Computed values

Crystal & Space group & Method & Result \\
\hline
Na2AlCrO4 & P2/m & r²SCAN+U & quadrupole coupling size (Cr) 4.12 MHz; highest NQR line (Cr) 2.28 MHz \\
trigonal Rb$_{2}$Sc$_{2}$In$_{2}$O$_{7}$ & #162 & r²SCAN & quadrupole coupling size (Sc) 5.63 MHz; highest NQR line (Sc) 1.21 MHz; field gradient Vzz (In) 3.79 ×10²¹ V/m²; field gradient's asymmetry (In) 0.00; quadrupole coupling size (In) 70.7 MHz; highest NQR line (In) 11.8 MHz \\
monoclinic BaLaBi$_{2}$Se$_{6}$ & #14 & r²SCAN+rVV10 & quadrupole coupling size (La) 21.9 MHz; highest NQR line (La) 4.23 MHz \\
hexagonal Mg$_{2}$Ni$_{3}$In & #194 & r²SCAN & quadrupole coupling size (Ni) 12.3 MHz; highest NQR line (Ni) 6.21 MHz; field gradient Vzz (In) -14.9 ×10²¹ V/m²; field gradient's asymmetry (In) 0.00; quadrupole coupling size (In) 279 MHz; highest NQR line (In) 46.5 MHz \\